Simulation summary

Compound  Symmetry  Case  Method  Result
Li$_5$GaGe$_2$O$_8$  Cc, No. 9  -  r2SCAN meta-GGA  density ρ 3.73 g cm⁻³; atomisation energy per atom 4.73 eV per atom
Ir$_3$Si  I4/mcm, No. 140  (1 0 1) surface  RPBE  adsorption energy of atomic oxygen at the GGA-RPBE level 0.63 eV; adsorption energy of atomic nitrogen at the GGA-RPBE level -0.19 eV; difference in energy of adsorption (N minus O) at the GGA-RPBE level -0.821 eV
UNiOs$_2$  P4/mmm, No. 123  -  r2SCAN meta-GGA  E$_f$ -0.19 eV per atom
AgZn2AlO4  I-42m  carriers: electrons  PBEsol, with the gap widened to HSE06's  electronic dielectric constant with a scissor shift to the HSE06 band gap 4.0; total (electronic + ionic) dielectric constant with the gap shifted to that of HSE06 9.4
Hf$_2$Te$_3$  R$\bar{3}$, No. 148  (11$\bar{2}$0) surface  r2SCAN meta-GGA  γ$_{surf}$ 0.59 J/m2
ZnIn$_2$SnAs$_4$  I$\bar{4}$2m, No. 121  -  HSE06 hybrid DFT  computed minimum direct band gap 0.56 eV; computed E$_g$ (with SOC) 0.43 eV
Co$_7$Pt$_3$  C2/m, No. 12  (3 1 0) surface  r2SCAN+rVV10  WF 4.88 eV
TbPdSn  Pnma, No. 62  (1 0 1) surface  r2SCAN meta-GGA  H$_2$S adsorption energy ΔE$_{ads}$ in the molecular state from r2SCAN -0.89 eV